spinel GeNi2O4 / WC / net magnetic moment: 0.6 μB/atom
Sc3In2N5 (I4/mmm, no. 139), [001] axis strained uniaxially by +1.5% / PBE / volume: 12 Å³/atom
Ta2O5 (Pmmn), +0.75% uniaxial strain along [001] / PBEsol / mean electron effective mass: 0.45 m_e
In2GaPSb2 (Imm2), +3.6% shear strain between [100] and [001] / PBE / energy relative to the unstrained cell: 3.943 meV/atom / shear stress: 1.146 GPa
spinel ZnFe2O4 / PBE+U / formation energy: -1.8 eV/atom; vs experiment: formation enthalpy = -1179 kJ/mol, or -1.7457 eV/atom (298 K)
Y2ScAlO6 (R-3, no. 148) / PBEsol / elastic Debye temperature: 585.6 K
HfZr3S8 (P-4m2, no. 115) / SevenNet-l3i5+D3(BJ) (machine-learned potential) / lowest optical phonon at the zone centre (negative if imaginary): -34.73 cm⁻¹
alpha-CsSnBr3, (110) plane strained biaxially by +0.5% / PBEsol / volume: 39 Å³/atom
ZnSnO3 (C2/m, no. 12), [010] axis strained uniaxially by -2% / rigid-ion Morse (force field) / volume: 12 Å³/atom
TaNbAl6 (Cmmm, no. 65), (010) plane strained biaxially by -0.75% / MACE-MPA-0 (machine-learned potential) (remark: without LO-TO splitting) / highest zone-center phonon frequency: 391 cm-1
Ni4GeSi3 (P2_1, no. 4), (001) plane strained biaxially by -1.5% / CHGNet 0.3.0 (machine-learned potential) / volume: 12 Å³/atom
GaInAsSb (P3m1), +0.75% biaxial strain in the (0001) plane / PBE / energy relative to the unstrained cell: 1.035 meV/atom / mean in-plane stress, positive in tension: 0.730 GPa